hydroxylated monoclinic HfO$_{2}$($\bar{1}$11) with 2.3 terminal OH, 2.3 bridging OH and 2.3 H$_{2}$O per nm², with SiH$_{3}$(NiPr$_{2}$) adsorbed, non-dissociative adsorption, θ = 0.76 nm⁻² | r²SCAN+rVV10 | closest bonding distance of adsorbate H to surface Hf: 2.26 angstrom | largest change in silicon-hydrogen bond length on adsorption: 0.032 angstrom | largest change in silicon-nitrogen bond length on adsorption: -0.011 angstrom